{"formula": "N substituting for S in an isolated 2H-MoS2 monolayer biaxially stretched by 4%", "xc": "rev-vdW-DF2", "remark": "a lower bound, as the guest's own compounds aren't counted; not checked against measurements", "neutral defect formation energy (Mo-rich, N from N2 gas) [eV]": 0.77, "neutral defect formation energy (S-rich, N from N2 gas) [eV]": 2.04}
{"formula": "an adatom of Ni on free-standing monolayer 1T-HfSe2", "xc": "HSE", "remark": "a hybrid suits the metal reservoir poorly; not checked against measurements", "formation energy for charge state q = 0, with μ_Ni from face-centered cubic Ni [eV]": 0.61}
{"formula": "N2-for-Se substitution in a suspended 2H-MoSe2 monolayer", "xc": "r2SCAN+rVV10", "remark": "the same atoms are lower as another defect; a lower bound, as the guest's own compounds aren't counted; not checked against measurements", "neutral defect formation energy (Mo-rich, N from N2 gas) [eV]": 1.88, "neutral defect formation energy (Se-rich, N from N2 gas) [eV]": 2.91}
{"formula": "S-substitutional C in freestanding ML 1T-HfS2", "xc": "r2SCAN+rVV10", "remark": "the same atoms are lower as another defect; not checked against measurements", "formation energy when neutral (from graphite and α-S) [eV]": 5.36}
{"formula": "Sn-substitutional Ge in freestanding ML 1T-SnSe2", "xc": "r2SCAN+rVV10", "remark": "not checked against measurements", "formation energy when neutral (from diamond-structure Ge and α-Sn) [eV]": 0.96}
{"formula": "Pt substituting for Te in free-standing monolayer 2H-MoTe2", "xc": "rev-vdW-DF2", "remark": "a lower bound, as the guest's own compounds aren't counted; not checked against measurements", "defect formation energy in the neutral charge state, Mo-rich limit, bulk fcc Pt as the Pt reservoir [eV]": 1.87, "defect formation energy in the neutral charge state, Te-rich limit, bulk fcc Pt as the Pt reservoir [eV]": 2.14}
{"formula": "substitutional Co on the N site (Co_N) in freestanding monolayer h-BN", "xc": "HSE", "remark": "depends on the cell's size; a hybrid suits the metal reservoir poorly; not checked against measurements", "formation energy when neutral (from hcp Co and N2 gas) [eV]": 7.77}
{"formula": "Nb on W's site in free-standing monolayer 2H-WSe2", "xc": "rev-vdW-DF2", "remark": "depends on the cell's size; a carrier spreads over the cell; not checked against measurements", "neutral formation energy with elemental references body-centred cubic niobium and tungsten [eV]": -0.81}
{"formula": "Te on S's site in free-standing monolayer 1T-SnS2", "xc": "r2SCAN+rVV10", "remark": "a lower bound, as the guest's own compounds aren't counted; not checked against measurements", "defect formation energy in the neutral charge state, Sn-rich limit, elemental solid Te reference [eV]": 0.11, "defect formation energy in the neutral charge state, S-rich limit, elemental solid Te reference [eV]": 0.80}
{"formula": "single W vacancy in a freestanding 2H-WS2 monolayer", "xc": "rev-vdW-DF2", "remark": "depends on the cell's size; not checked against measurements", "formation energy for charge state q = 0, with μ_W from body-centered cubic W [eV]": 6.47, "defect formation energy in the neutral charge state, W-rich limit [eV]": 6.47, "defect formation energy in the neutral charge state, S-rich limit [eV]": 3.98}
{"formula": "Se-substitutional Au in freestanding ML 1T-PtSe2", "xc": "r2SCAN+rVV10", "remark": "depends on the cell's size; not checked against measurements", "formation energy when neutral (from fcc Au and solid Se) [eV]": 2.24}
{"formula": "Zr-substitutional Nb in freestanding ML 1T-ZrSe2", "xc": "r2SCAN+rVV10", "remark": "a lower bound, as the guest's own compounds aren't counted; not checked against measurements", "E_form of the neutral defect, Zr-rich, Nb reference: bcc bulk [eV]": 2.32, "E_form of the neutral defect, Se-rich, Nb reference: bcc bulk [eV]": -2.16}
{"formula": "N on O's site in free-standing monolayer SnO", "xc": "r2SCAN+rVV10", "remark": "a lower bound, as the guest's own compounds aren't counted; not checked against measurements", "neutral defect formation energy (Sn-rich, N from N2 gas) [eV]": 1.55, "neutral defect formation energy (O-rich, N from N2 gas) [eV]": 4.18}
{"formula": "S-substitutional N in freestanding ML 1T-PtS2", "xc": "rev-vdW-DF2", "remark": "a lower bound, as the guest's own compounds aren't counted; not checked against measurements", "neutral defect formation energy (Pt-rich, N from N2 gas) [eV]": 2.49, "neutral defect formation energy (S-rich, N from N2 gas) [eV]": 2.98}
{"formula": "P on S's site in free-standing monolayer 1T-ZrS2", "xc": "rev-vdW-DF2", "remark": "a carrier spreads over the cell; not checked against measurements", "formation energy when neutral (from black P and α-S) [eV]": 2.84}
{"formula": "Mg substituting for In in free-standing monolayer InSe", "xc": "r2SCAN+rVV10", "remark": "a lower bound, as the guest's own compounds aren't counted; not checked against measurements", "formation enthalpy of the neutral defect, ΔH_f(q = 0), In-rich, Mg chemical potential set by hcp Mg [eV]": 0.00, "formation enthalpy of the neutral defect, ΔH_f(q = 0), Se-rich, Mg chemical potential set by hcp Mg [eV]": -1.20}
{"formula": "O on Te's site in free-standing monolayer GaTe", "xc": "r2SCAN+rVV10", "remark": "a lower bound, as the guest's own compounds aren't counted; not checked against measurements", "neutral defect formation energy (Ga-rich, O from O2 gas) [eV]": -2.21, "neutral defect formation energy (Te-rich, O from O2 gas) [eV]": -1.49}